[r2SCAN] orthorhombic BaAl₂Sn₂ (Pnma): volume per atom = 29.1 Å3/atom